[DFT (PBEsol)] bcc Mo Σ3 (112)[1-10] coherent twin boundary with Cu at the boundary, with 1.37 solute atoms per square nanometre (remark: the same calculation in r2SCAN missed its lab check): most negative segregation energy among the sites, from the most stable site in bulk Mo (negative = attractive) = -0.29 eV
[r2SCAN+rVV10] 180° domain wall on the (21-30) plane in wurtzite CuI, IDB* structure, kink-kink separation 2.5 cells, kink-mediated wall motion using the existing kinks, ε_biax = -3% (⊥ polar axis): mean Cu bond length in the bulk-like region of a domain = 2.562 Å, mean bond length of Cu at the wall = 2.596 Å
[DFT (r2SCAN)] monoclinic InGaZnO₄ [P2/m], Co atom occupying a Ga lattice site, cation-ordered supercell, global-minimum configuration found per charge state (remark: the spin is unsure; the supercell may bias an open shell's anisotropy; not checked against measurements): algebraically smallest eigenvalue of P_ij, the elastic dipole tensor, in the +1 charge state with E_F at the valence-band edge (positive if the crystal expands) = -0.9 eV, intermediate principal value of the elastic dipole tensor (positive = expansive) for charge state +1, Fermi level at the VBM = -0.8 eV, maximum principal elastic dipole, charge +1, E_F − E_VBM = 0 (positive for expansion) = 0.7 eV
[hybrid DFT (HSE06)] alpha-quartz SiO2 [P3221], S on O's site, in its lowest form at each charge (remark: not checked against measurements): formation energy relative to the unstrained crystal at -1.5% hydrostatic volume strain, defect charge 0 = 62 meV, formation energy relative to the unstrained crystal at +1.5% hydrostatic volume strain, defect charge 0 = -58 meV, change in defect formation energy at -2% biaxial strain in the (001) plane for charge state 0 = 164 meV, change in defect formation energy at +2% biaxial strain in the (001) plane for charge state 0 = -149 meV, change in defect formation energy at -1% strain under uniaxial stress along [100] for charge state 0, most favorable orientation = 24 meV, change in defect formation energy at +1% strain under uniaxial stress along [100] for charge state 0, most favorable orientation = -58 meV
[B3LYP-D4/C-PCM with 12 explicit outer waters] aqueous [Cr(HPO4)(H2O)5]⁺, octahedral, quartet, ligand bound by 1 phosphoryl O, protonated at phosphoryl O; ligand, in any protonation state: phosphate: average bond distance between Cr and the phosphoryl O of the ligand = 1.947 Å, mean chromium–oxygen distance for inner-sphere water ligands = 2.006 Å, number of hydrogen bonds accepted from the solute by outer-shell water molecules = 8, number of solute–outer water hydrogen bonds with the solute as acceptor = 4
[DFT (PBEsol)] polar Pca2₁ Hf₀.₅Zr₀.₅O₂ containing La on 6.25% of cation sites together with compensating O-site vacancies on 1.56% of O sites, (111) film, ε_xx = ε_yy = 0%, single SQS cell (Hf₁₅Zr₁₅La₂O₆₃) (remark: not checked against measurements): direction-averaged clamped-strain static permittivity = 25.2, ε_⊥ (static, normal to the film plane, fixed strain) = 25.3, tr(ε_∞)/3 = 5.29, static relative permittivity ε_r along the long axis a at constant strain = 22.2, ε_22(0), electronic plus ionic, at fixed strain = 26.9, static dielectric constant along the polar c axis at fixed strain = 26.6
[RPBE//r2SCAN+rVV10] Si(100)-(2×1), with one H on each dimer atom, etch step (*Si)SiI3 + I(g) → *Si• + SiI4(g) (I• breaking the last Si-Si back bond; once the site has reacted with 2 HI), 1.18 nm² cell (remark: not checked against measurements; its electronic state is in doubt; other bonds change too): ΔE_des of the gaseous product = -0.30 eV
[PBEsol on HSE06 geometries] orthorhombic HfO₂ [Pca2₁], vacancy–vacancy defect pair (V_O–V_O), charge -1, spin 1/2, on the O site with 4 Hf at a mean 2.18 Å and the O site with 4 Hf at a mean 2.18 Å, about C1 symmetry, nucleus: Hf with 6 O at 2.04 to 2.23 Å, 3.84 Å from the atom with the most spin (remark: hardly checked against measurements for such a metal; this charge is never the stable one; the electron may be partly the host's own; the orbital term is left out, and may be large; the isotropic part lacks core polarization): ¹⁷⁷Hf isotropic hyperfine parameter a_iso = 44.8 MHz, axial part (A∥ − A_iso)/2 of the ¹⁷⁷Hf hyperfine tensor = 4.62 MHz
[LAK on r2SCAN geometries] amorphous In-Ga-Zn oxide (In:Ga:Zn = 1:1:4), O atom (neighbours Zn at 1.90 Å (which has 3 O), Zn at 1.95 Å (4 O), In at 2.14 Å (6 O); 2.79 Å from the defect) at an O vacancy (charge +1; the missing O was bonded to 1 In and 3 Zn; nearest metals Zn at 1.7 Å, Zn at 1.7 Å, Zn at 1.9 Å, In at 2.4 Å and Ga at 3.6 Å) (remark: not checked against measurements; a learned potential made the glass; this form is never the stable one in HSE06): ¹⁷O isotropic hyperfine coupling constant = -68.3 MHz, principal value of A(¹⁷O) with the smallest magnitude = -54.4 MHz, ¹⁷O HFC tensor principal value of intermediate magnitude = -54.8 MHz, ¹⁷O hyperfine principal value (largest in magnitude) = -95.7 MHz
[PBEsol ΔSCF on r2SCAN geometries] zinc-blende InP, Sb atom occupying an In lattice site, charge +2, atom: In with 4 P at 2.54 to 2.63 Å, 4.2 Å from the defect (remark: such values missed their lab check, which had only other elements; one k-point can split like atoms by about 0.3 eV): In 3d binding energy shift with respect to the pristine bulk = 0.52 eV
[PBE0-D4//rev-vdW-DF2] solid Mo(C9H15N2Si)2O2 (C9H15N2Si has SMILES Cc1cccc([N-][Si](C)(C)C)n1), molecular crystal, space group P21/c, 4 formula units per primitive cell (remark: the same calculation in rev-vdW-DF2 missed its lab check on differences between like compounds): energy of sublimation in the static-lattice approximation = 149.7 kJ mol⁻¹, ΔH_sub(298 K) estimated as ΔE_static − 2RT = 144.7 kJ mol⁻¹, D4 contribution to ΔE_sub (static) = 157.8 kJ mol⁻¹
[hybrid DFT (HSE06)] Ni on Mo's site in free-standing monolayer 2H-MoS2 (remark: the spin is unsure; may be a broken-symmetry spin state; such sites, shapes and spins missed their lab check): N_↑ − N_↓ (q = 0) = 0.0 Bohr magnetons
[r2SCAN+rVV10] bare ruthenium (10-10) facet, etch step HBr(g) → Br (on 2 Ru) + H (on 3 Ru) (HBr breaking its H-Br bond), 0.92 nm² supercell (remark: its electronic state is in doubt; r2SCAN+rVV10's magnetism here may be an artefact): zero-point contribution to the reaction energy, referenced to the separated reactants and taken to the product = 0.01 eV
[hybrid DFT (HSE06)] α-quartz GeO2 [P3121], vacancy of Ge, in its lowest form at each charge (remark: depends on the cell's size; not checked against measurements): charge-state -2 relaxation volume, Fermi level pinned to the valence band edge = -35.8 Å³, V_rel (q = -2, E_F = CBM) = -53.8 Å³, gradient of formation energy against tensile biaxial strain, (001) plane, charge -2, p-type limit (E_F at VBM) = 171 meV/%, rate of change of the formation energy with uniaxial-stress tensile strain along [100], q = -2, Fermi energy at the valence band edge, lowest value over orientations = -72 meV/%, maximum strain derivative of the defect formation energy over orientations, uniaxial tension along [100], charge state -2, Fermi level at the VBM = 176 meV/%
[hybrid DFT (HSE06)] alpha-Al₂O₃, interstitial Pt atom, ground-state structure at each charge state q (remark: the supercell may bias an open shell's anisotropy; not checked against measurements): algebraically smallest eigenvalue of P_ij, the elastic dipole tensor, in the +1 charge state with E_F at the valence-band edge (positive if the crystal expands) = 24.1 eV, intermediate principal value of the elastic dipole tensor (positive = expansive) for charge state +1, Fermi level at the VBM = 31.1 eV, maximum principal elastic dipole, charge +1, E_F − E_VBM = 0 (positive for expansion) = 46.3 eV
[rev-vdW-DF2] O-covered Mo₅Si₃(110) surface with Si termination (atomic O adlayer), supercell area of 1.01 nm²: work function for an areal density of 1.0 adsorbates per nm² = 4.95 eV, average QTAIM (Bader) charge per adsorbate at 1.0 nm⁻² = -1.34 e, work function for an areal density of 4.0 adsorbates per nm² = 5.09 eV, average QTAIM (Bader) charge per adsorbate at 4.0 nm⁻² = -1.34 e, work function for an areal density of 6.0 adsorbates per nm² = 5.15 eV, average QTAIM (Bader) charge per adsorbate at 6.0 nm⁻² = -1.59 e
[rev-vdW-DF2] Ti(N(CH3)2)4 adsorbed on Si-terminated C54-TiSi2(111) precovered with 8.8 Si per nm², supercell area of 1.82 nm² (remark: this method missed its lab check on clean surfaces; the search may have missed a lower arrangement of the layer; it binds differently on the clean surface): coverage-induced change in adsorption energy from the clean surface (positive if weaker) = 0.18 eV
[DD-r2SCAN] 4H-SiC, vacancy–vacancy defect pair (V_C–V_C), C(k) and C(k) sites, total magnetization 0 μ_B (q = 0) and 1 μ_B (q = -1): (0/−) level relative to the valence band maximum = 2.48 eV, (0/−) level's depth below the conduction band minimum = 1.03 eV
[transition-state theory on rev-vdW-DF2 on r2SCAN+rVV10 geometries] hydrogenated amorphous silicon carbonitride (SiCN:H) with 21% H (modelled as Si46N32C26H28), one NO molecule (remark: not checked against measurements; the glass is a bond-switching model; the search can miss sites where the gas takes an electron or reacts; for the intact gas, which may also react with the glass; may be too low, as a cell with no path isn't counted; uncertain by an order of magnitude or more; a real film may be far more permeable; in some cells the gas reacts beyond the saddle): median log10 gas permeability over 3 cells (mol·m⁻¹·s⁻¹·Pa⁻¹, dilute limit, 25 °C) = -32.3, median log10 gas permeability over 3 cells (mol·m⁻¹·s⁻¹·Pa⁻¹, dilute limit, 200 °C) = -26.2, median log10 gas permeability over 3 cells (mol·m⁻¹·s⁻¹·Pa⁻¹, dilute limit, 400 °C) = -23.0
[ωB97M-V//ωB97X-D3(BJ)] gaseous MnO, name: manganese monoxide (remark: spin-contaminated): contribution of oxygen 2p atomic orbitals to the molecular orbital that loses an electron on vertical ionization = 84 %, contribution of manganese 3d atomic orbitals to the molecular orbital that loses an electron on vertical ionization = 10 %, vacated-MO fraction outside the free atoms' occupied AO shells (vertical ionization) = 6 %, hole-orbital RMS radius (vertical ionisation) = 1.2 Å
[r2SCAN-D4//ωB97X-D3(BJ)] the gas-phase dissociative ionization e⁻ + AuMe2 → AuMe + CH3⁺ + 2 e⁻ (remark: not checked against measurements): 0 K thermochemical threshold energy = 11.30 eV
[PBE0-D3(BJ)] gas-phase reaction YCl2(OEt) → YCl2 + OEt (remark: not checked against measurements): bond dissociation energy at 298 K (as an enthalpy) = 468.9 kJ mol⁻¹, ΔS of reaction at T = 298 K and p = 1 bar = 167 J/(mol K)
[detailed balance with unit sticking on optB88-vdW//rev-vdW-DF2] Co(acac)3 adsorbed on Si-terminated CoSi2(111), acac: acetylacetonate (remark: the same calculation in rev-vdW-DF2 missed its lab check on binding energies): log10(k_des/s⁻¹) at 200 °C = 9.8, log10(k_des/s⁻¹) at 300 °C = 11.8, log10(k_des/s⁻¹) at 400 °C = 13.1
[DFT (r2SCAN)] cubic SiC (3C, F-43m) doped with 7.6×10²⁰ cm⁻³ In (1.56% of the Si sites), periodic dopants in charge state q = 0, undoped lattice parameters from r2SCAN, w/o SOC (remark: not checked against measurements; its carriers are neither clearly free nor bound; the valence band edge is ill-defined): calculated centre of gravity of the majority-spin impurity band in the band gap above the top of the valence band = 0.05 eV, calculated minimum energy E_min of the impurity-derived majority-spin gap states (vs. VBM) = -0.02 eV, calculated upper limit of the majority-spin band of impurity gap states above the valence-band maximum (VBM) = 0.13 eV, occupancy of the majority-spin in-gap impurity band = 95 %, percentage indium character of the dopant-induced in-gap band in the majority spin channel = 9 %, projection of the spin-up (majority) in-gap impurity band onto the atoms adjacent to In = 23 %
[a collision-limit estimate on CCSD(T)//PBE0-D3(BJ)] gas-phase reaction LaFCl2 → LaCl2 + F (remark: not checked against measurements): upper bound on log10(k∞/s⁻¹) at 200 °C = -55.9, upper bound on log10(k∞/s⁻¹) at 300 °C = -43.2, upper bound on log10(k∞/s⁻¹) at 400 °C = -34.4
[B2GP-PLYP-D3(BJ)//ωB97X-D3(BJ)] Cl⁺ fragment ion production via e⁻ + AlCl₂ → AlCl + Cl⁺ + 2e⁻ in the gas phase (remark: not checked against measurements): 0 K thermochemical threshold energy = 15.88 eV
[rev-vdW-DF2//r2SCAN+rVV10] amorphous Si₃N₄, surface groups: 4.3 NH₂/nm² + 4.3 NH/nm², reaction Ru(tmm)(CO)3 → Ru(tmm)(CO)2* + CO (Ru(tmm)(CO)3 = tricarbonyl(trimethylenemethane)ruthenium) at a full inhibitor layer of butanoic acid (bound by nPrCOOH + NH2* → C4H7O2* + NH3; 4.3 per nm²), surface cell area 1.16 nm² (remark: not checked against measurements; from a constrained structure, not a true saddle; its edge-sharing tetrahedra may be unusually reactive; one patch of a glass that a learned potential made; the slab has a lower form): apparent activation energy relative to the separated reactants = 3.21 eV, activation energy from the adsorbed state = 3.72 eV, inhibitor-induced shift in transition-state energy (inhibited minus uninhibited surface, each at its best site) = 2.22 eV
[ωB97M-V without VV10//ωB97X-D3(BJ)] gaseous GaH(NMe2), name: (dimethylamido)hydridogallium (remark: not checked against measurements): isotropic static electronic polarizability = 10.8 Å³
[DFT (r2SCAN)] the Σ33 (441)[1-10] symmetric tilt grain boundary in fcc Ir (remark: not checked against measurements; the cut leaves faces that lie above the crystal's plain ones): work of separation of the interface = 5.07 J/m^2
[ωB97M-V//ωB97X-D3(BJ)] Sn(CF₃)⁺ formation from gaseous SnH(CF₃)⁺ by neutral loss of H (remark: not checked against measurements): energy of dissociation at 0 K = 1.30 eV
[HSE06-D3(BJ) on r2SCAN+rVV10 geometries] 1L H-MoSTe (S-Mo-Te, S side down) on 1L WSe₂ in the AbA BaB configuration, site order bottom to top, uppercase = anion, coherently strained layers (remark: not checked against measurements): potential step ΔV (upper minus lower vacuum) = 1519.7 mV
[optB88-vdW//rev-vdW-DF2] Ta4N5 [I4/m] (remark: not checked against measurements): ΔE_f = -1.3 eV/atom